Hf$_{3}$Ti$_{2}$Se$_{8}$Te$_{2}$, antimony substituting for selenium (Sb$_{\mathrm{Se}}$) (site 1 of 8) in a sheet, site fraction 1/16
functional: PBEsol
remark: doubtful
work function: 5.17 eV

In$_{2}$HfSe$_{3}$ (space group P2$_{1}$/m, monoclinic), neutral vacant hafnium site (Va$_{\mathrm{Hf}}$), 48-atom supercell, elemental reference states
functional: PET-OMat-S (machine-learned potential)
remark: doubtful: it includes the strain energy of another functional's geometry
formation energy: 3.69 eV

Y$_{6}$In$_{2}$N (space group Fm-3m, cubic), germanium substituting for indium (Ge$_{\mathrm{In}}$), site fraction 1/8
functional: r2SCAN+SOC
remark: doubtful
substitution energy: 0.26 eV

MnGa$_{2}$SbO$_{8}$ (space group Cmmm, orthorhombic)
functional: HSE06
largest spin moment on one atom: 2.877 μB

Sc2InGaO6 (space group R3), neutral In vacancy, 40-atom cell
functional: r²SCAN
net spin moment of the cell: 3 μB
largest spin moment on one atom: 0.546 μB

Pd$_{25}$Ge$_{9}$ (space group P-3, trigonal), gold substituting for palladium (Au$_{\mathrm{Pd}}$) (next to 3 Ge and 9 Pd), site fraction 1/25
functional: PBEsol
substitution energy: 0.58 eV

RuTlF$_{6}$(11-20) slab (space group R-3m, rhombohedral), thickness t = 7.7 Å
functional: PBEsol
largest spin moment on one atom: 1.691 μB

SrPt2CuSi2, (10-10) film, about 11 Å thick (on the ordered crystal's own axes), with Ni for the outermost Pt
functional: PBEsol
remark: doubtful
density of states within about 0.2 eV of the Fermi level: 0.393 states/eV per atom

Ba$_{2}$Pt$_{4}$Ga$_{3}$Sb (space group C222, orthorhombic), neutral vacant gallium site (Va$_{\mathrm{Ga}}$) (4-fold site), periodic cell with 30 atoms
functional: r²SCAN
mean outward shift of the defect site's first shell of neighbours: 0.185 Å
largest shift of a host atom: 0.188 Å

MgLa$_{2}$Ge$_{2}$ (space group P4/mbm, tetragonal), neutral lanthanum self-interstitial (La$_{\mathrm{i}}$), periodic cell with 30 atoms
functional: HSE06
density of states within about 0.4 eV of the Fermi level: 0.328 states/eV per atom

Ag2HgGeS3Te (space group Cm), Bi substituting for Te, 1 in 4
functional: r2SCAN+D3(BJ)
net spin moment of the cell: 1 μB
largest spin moment on one atom: 0.278 μB

BaGeO3 (space group P212121), (100) surface, 4.6 Å film
functional: HSE06
electron affinity: 1.37 eV